At the hybrid DFT (HSE06) level, Fe2Co7Ni3 [Cm] shows a total magnetic moment per atom of 1.82 μB/atom.

According to PBEsol+U, Ba2UMnS6 [Fm-3m] (+1.5% uniaxial strain along [110]) has a total magnetic moment per atom of 0.50 μB/atom.

At the HSE03 level, RuIrCo4 [C2/m] (remark: doubtful: the cells may be in different spin or electronic states, so their differences needn't come from the stated change) shows a total magnetic moment per atom of 1.85 μB/atom.

At the DFT (PBEsol) level, InRuMn₂N [P4/mmm, no. 123] shows a total magnetic moment per atom of 0.59 μB/atom.

According to vdW-DF, Ba3NiO4 [R-3c] (+1% biaxial strain in the (0001) plane) has a total magnetic moment per atom of 0.25 μB/atom.

According to DFT (PBEsol), Co4PtRh3 [R3m] has a total magnetic moment per atom of 0.97 μB/atom.

At the PBEsol+U level, TbOF [Cmme, no. 67] (at the lattice parameters of ErOF) shows a total magnetic moment per atom of 0.00 μB/atom.

According to WC, PbGa₃Co₄ [P4/mmm, no. 123] has a total magnetic moment per atom of 0.10 μB/atom.